Computed values

free-standing TiO2(001) thin film (rutile, P42/mnm, 10 cation layers), 2×2 cell (84 Å²), 4 O on each side, each exchanged for 2 F
functional: r²SCAN+rVV10
remark: not checked against measurements
mean cation Bader charge in cation layer 1 (counted from the surface, mean of both faces): 2.35 e
mean cation Bader charge in cation layer 2 (counted from the surface, mean of both faces): 2.37 e
mean cation Bader charge in cation layer 3 (counted from the surface, mean of both faces): 2.35 e
mean cation Bader charge in cation layer 4 (counted from the surface, mean of both faces): 2.36 e
mean cation Bader charge in cation layer 5 (counted from the surface, mean of both faces): 2.36 e

Hf0.5Zr0.5O2 with the monoclinic P21/c structure and dual cation substitution by Zn (6.25%) and W (6.25%), no applied stress, one SQS realization with cell contents Hf14Zr14Zn2W2O64
functional: HSE06 on r²SCAN+rVV10 geometries
remark: not checked against measurements
calculated band gap (counting any defect levels): 4.0 eV

the reaction Ir(C2H4)2(Cp)* → Ir(cyclo[CCHCHCHCH])(C2H4)2* + H* on Ir(111) precovered with 5.6 CO per nm², 1.61 nm² cell
functional: harmonic transition-state theory on rev-vdW-DF2
remark: this method missed its lab check on clean surfaces' barriers; may be too fast, as any rise to the separated fragments isn't counted
log10 of the forward rate constant in s⁻¹ (200 °C): 10.2
log10 of the forward rate constant in s⁻¹ (300 °C): 10.7
log10 of the forward rate constant in s⁻¹ (400 °C): 11.1

amorphous In-Zn-O with In:Zn = 5:1, O atom (bonded to 3 In at 2.16 to 2.18 Å), melt-quench model no. 5, without defects
functional: r²SCAN with semicore states
remark: such values missed their lab check; a learned potential made the glass
quadrupole coupling C_Q of ¹⁷O: 5.30 MHz

hafnium mononitride (Fm-3m), vacancy-mediated K diffusion, Hf-site species + V_Hf pair, chemical-potential range cut off by elemental precipitation or spontaneous vacancies, stability against other compounds not imposed
functional: DFT-r2SCAN
remark: this method missed its lab check; diffusion in real samples may be far faster
activation energy of diffusion with equilibrium vacancies (Hf-rich): 5.33 eV
activation energy of diffusion with equilibrium vacancies (N-rich): 4.44 eV

α-quartz germanium oxide, Br_i, in the most stable geometry along its diffusion pathway
functional: DFT-PBEsol
remark: a rival form or path lies close; not checked against measurements
lowest principal value of the elastic dipole (positive if it expands the crystal) (charge -1, Fermi level at the valence band top): 6.8 eV
middle principal value of the elastic dipole (positive if it expands the crystal) (charge -1, Fermi level at the valence band top): 8.3 eV
highest principal value of the elastic dipole (positive if it expands the crystal) (charge -1, Fermi level at the valence band top): 12.0 eV

B at a subsurface interstitial site of FM Ni(100), B: 1.8 at./nm², strongest-binding site 2.15–4.3 Å deep
functional: rev-vdW-DF2
vibrational frequency of B in the fixed host (lowest of three modes): 617 cm⁻¹
vibrational frequency of B in the fixed host (middle of three modes): 666 cm⁻¹
vibrational frequency of B in the fixed host (highest of three modes): 669 cm⁻¹

niobium mononitride (P-6m2), vacancy-mediated Re diffusion, replacing niobium, with a niobium-site vacancy as its partner
functional: DFT-r2SCAN
remark: not checked against measurements; activation energies built on it missed their lab check
migration barrier (along [001]): 3.17 eV
upper bound on the migration barrier (in all three dimensions): 3.42 eV
top of the highest hop in which the guest moves (above the lowest guest-vacancy pair): 1.63 eV

bixbyite In2O3 (Ia-3), Os on In's site, charge +1, spin 1, on the In site with 6 O at a mean 2.18 Å, about Ci symmetry, nucleus: In with 6 O at 2.12 to 2.22 Å, 3.83 Å from the atom with the most spin, mean of 4 alike
functional: DD-PBE0 on HSE06 geometries
quadrupole coupling eQVzz/h of ¹¹⁵In: -123 MHz
net spin on the atom (in its Voronoi cell): 0.001 electrons

the reaction SiH2Cl2* → SiH2Cl* + Cl* on Si-terminated tetragonal WSi2(112) precovered with 12.9 O per nm², 1.24 nm² cell
functional: r²SCAN+rVV10//rev-vdW-DF2
remark: the same calculation in rev-vdW-DF2 missed its lab check on clean surfaces' barriers; the barrier may be too high, as the path starts above the reactants' lowest state; the surface itself rearranges; the layer rearranges into a higher form than its reference, and a lower one may exist; may include a further rebuilding of the surface; it binds differently on the clean surface
energy of the transition state less that on the clean surface, both relative to the gas: 1.68 eV

amorphous multicomponent oxide with In, Ga and Zn cations in a mole ratio of 4:1:1, O atom (neighbours Ga at 1.86 Å (which has 3 O), In at 2.01 Å (4 O), In at 2.15 Å (5 O); 2.48 Å from the defect) at an O vacancy holding one H (charge +1; as H on metal; the missing O was bonded to 2 In, 1 Ga and 1 Zn; nearest metals Ga at 1.9 Å, In at 2.3 Å, Zn at 2.5 Å, In at 2.7 Å and In at 3.9 Å)
functional: DFT-r2SCAN
remark: such values missed their lab check; a learned potential made the glass
quadrupole coupling C_Q of ¹⁷O: 5.60 MHz
field-gradient asymmetry η: 0.45

(010) surface of fluorinated β-Ga2O3, 11.6 F atoms/nm², reaction Ga(NH2)3* → Ga vacancy + Ga(NH2)3(g) at a top Ga atom (originally bonded to 3 F and 2 O), 1.37 nm² slab cell
functional: r²SCAN+rVV10
remark: not checked against measurements; a state may be metastable; the surface is metastable, as it has a lower form
desorption energy of the etch product: 6.35 eV

amorphous In-Ga-O with In:Ga = 1:1, hydroxyl's O at interstitial H (charge +1)
functional: r²SCAN with half a core hole
remark: such values missed their lab check; a learned potential made the glass; some sites include a lasting rearrangement of the glass
centroid of the O K-edge absorption (over 528 to 548 eV, with 1 eV broadening, calibrated to ZnO's measured peak, mean over the 5 sites where it's bonded to 2 In): 539.89 eV
centroid of the O K-edge absorption (over 528 to 548 eV, with 1 eV broadening, calibrated to ZnO's measured peak, mean over the 9 sites where it's bonded to 2 In and 1 Ga): 540.30 eV
centroid of the O K-edge absorption (over 528 to 548 eV, with 1 eV broadening, calibrated to ZnO's measured peak, mean over the 5 sites where it's bonded to 3 In): 539.81 eV
centroid of the O K-edge absorption (over 528 to 548 eV, with 1 eV broadening, calibrated to ZnO's measured peak, mean over the 9 sites where it's bonded to 1 In and 1 Ga): 540.38 eV
shift of the onset of the O K-edge absorption (relative to the same atom without the defect, mean over 32 sites): 1.95 eV
shift of the onset of the O K-edge absorption (relative to the same atom without the defect, lowest of 32 sites): 0.74 eV

MnCl2(10-14), reaction MnBr2* → Mn vacancy + MnBr2(g) at a top Mn atom (originally bonded to 5 Cl), 1.58 nm² cell
functional: RPBE//r²SCAN+rVV10
remark: not checked against measurements
desorption energy of the etch product: 0.97 eV

Cu diffusion along the coincidence interface of Ru(0001) with bcc Ta(110), matched at 6:5 surface cells, rotated by 19.5°, Ta strained by 0.2% and -1.8%
functional: DFT-PBEsol
remark: the same calculation in r2SCAN missed its lab check; an idealized interface; metastable, as the host can rebuild around the defect
activation energy including any defect formation (along [2-1-10]): 3.67 eV
activation energy including any defect formation (along [01-10]): 3.82 eV

a-Al2O3 functionalized with OH at 7.2 groups/nm², N atom (in a molecule with no bond to the surface; bonded to 3 Si) of intact adsorbed trisilylamine, coverage 0.90 × 10¹⁴ cm⁻²
functional: PBEsol ΔSCF on r²SCAN+rVV10 geometries
remark: its lab check passed, but had no case like this; one small patch, and a learned potential made the glass; the surface is metastable, as it has a lower form
core-level N 1s binding energy (from the vacuum level of the adsorbate-free surface, calibrated to one measured line): 402.68 eV

vacancy-compensated Al-doped Pca2₁ ZrO2, Al on 12.5% of cation sites and vacancies on 3.12% of O sites, polar-phase (111) in-plane lattice, ε∥ = 0%, this phase in its lowest-energy epitaxial orientation, single quasirandom Zr28Al4O62 supercell
functional: r²SCAN+rVV10
remark: the best-oriented polar phase is strongly distorted
mean Bader charge of Al: 2.59 e
mean Bader charge of Zr: 2.68 e
mean Bader charge of O: -1.38 e

the reaction NiCpN* → NiN* + (Cp)* on Al-terminated Ni2Al3(10-11)
functional: harmonic transition-state theory on RPBE//rev-vdW-DF2
remark: the surface itself rearranges; only an estimate, as no saddle converged; further bonds break past the saddle
log10 of the forward rate constant in s⁻¹ (200 °C): 2.4
log10 of the forward rate constant in s⁻¹ (300 °C): 4.2
log10 of the forward rate constant in s⁻¹ (400 °C): 5.5
log10 of the backward rate constant in s⁻¹ (300 °C, per site at unit coverages): 10.4

tantalum mononitride (P-6m2), vacancy-mediated Ge diffusion, replacing nitrogen, with a nitrogen-site vacancy as its partner
functional: DFT-r2SCAN
Bader charge of Ge (in the lowest state): -1.05 e
magnetic moment of Ge (in the lowest state): 0 μB
relaxation volume (in the lowest state): 13.6 Å³
shortest Ge-Ta distance (in the lowest state): 2.35 Å
shortest Ge-N distance (in the lowest state): 2.94 Å

silyl-transfer reaction ZrF4 + SiHCl3 → Zr(SiCl3)F3 + HF in the gas phase
functional: CCSD(T)//ωB97X-D3(BJ)
remark: not checked against measurements; DFT didn't confirm the whole path; its basis overbinds saddles with such heavy atoms, so the barrier is probably too low
transition-state enthalpy at 298 K (relative to the separated reactants, singlet path, step 1 of 2): 168.0 kJ/mol

gaseous HfF2, name: hafnium difluoride
functional: binary-encounter-Bethe (BEB) theory on G0W0 levels//ωB97X-D3(BJ)
remark: not checked against measurements; the spin-orbit correction may lower a closed shell slightly too much
total electron-impact ionization cross section at 8 eV: 0.0845 Å²
total electron-impact ionization cross section at 10 eV: 0.787 Å²
total electron-impact ionization cross section at 12 eV: 1.40 Å²
total electron-impact ionization cross section at 15 eV: 2.09 Å²
total electron-impact ionization cross section at 20 eV: 3.49 Å²
total electron-impact ionization cross section at 30 eV: 5.30 Å²

the product complex of the gas-phase ligand exchange In(CH3)3 + SiF4 → In(CH3)2F + SiF3CH3, singlet
functional: PW6B95-D3(BJ)//ωB97X-D3(BJ)
remark: not checked against measurements
enthalpy at 298 K relative to the separated reactants: -45.9 kJ/mol

first intermediate in the aqueous cleavage of the Si-N bond of Si(NHSiH3)3-NH2 (a cluster model of silicon nitride) by HO2⁻ (keeping its O-O bond), 3 further explicit waters, etchant at 1 mol/L, associative path; at this point: adduct
functional: ωB97M-V/SMD//B3LYP-D4
Si-O Wiberg bond order (new bond): 0.38

Si on Al's site near the interface of amorphous Al2O3 on amorphous InGaZnO4, 0.9 Å into the amorphous Al2O3 from interface 1, at a site bonded to 4 O
functional: DFT-HSE06
remark: one site in one model
net spin moment (charge state +1): 0.00 μB
length of the Si atom's shortest bond, to O (charge state +1): 1.646 Å
intrinsic atomic orbital (IAO) charge of the Si atom (charge state +1): 1.79 e